Calculated properties

According to GGA-PBEsol, the (100) ScPd4Au3 surface (space group I4/mmm, No. 139) (6.1 Å film) has a surface energy per unit area of 1.63 J m-2.
At the HSE level, the neutral Ta_Ir defect in Ta4IrC2 (space group Cmcm, No. 63) (42-atom cell, from the pure elements) (remark: doubtful: it includes the strain energy of another functional's geometry) shows a ΔE_f of 2.42 eV.